We ran r2SCAN+SOC on free carriers (electrons) in tetragonal Ga₂Se₄Zn (P-42m, No. 111) and found that its Seebeck coefficient at 600 K (doping 1e+18 per cm³) is -366 μV/K, its Seebeck coefficient at 600 K (doping 1e+19 per cm³) is -187 μV/K and its Seebeck coefficient at 600 K (doping 1e+20 per cm³) is -100 μV/K.
We ran r2SCAN+SOC on free carriers (electrons) in cubic BrNaO₃ (P2₁3, No. 198) and found that its Seebeck coefficient at 600 K (doping 1e+18 per cm³) is -812 μV/K, its Seebeck coefficient at 600 K (doping 1e+19 per cm³) is -614 μV/K, its Seebeck coefficient at 600 K (doping 1e+20 per cm³) is -416 μV/K and its Seebeck coefficient at 600 K (doping 1e+21 per cm³) is -217 μV/K.
We ran r2SCAN+SOC on free carriers (electrons) in trigonal AgF₆GaMg (P-31c, No. 163) and found that its Seebeck coefficient at 600 K (doping 1e+18 per cm³) is -501 μV/K, its Seebeck coefficient at 600 K (doping 1e+19 per cm³) is -305 μV/K and its Seebeck coefficient at 600 K (doping 1e+20 per cm³) is -132 μV/K.
When free carriers (electrons) in rhombohedral CdInPSe (R3m, No. 160) is calculated with HSE06+SOC, the Seebeck coefficient at 600 K (doping 1e+18 per cm³) is -286 μV/K and the Seebeck coefficient at 600 K (doping 1e+19 per cm³) is -119 μV/K.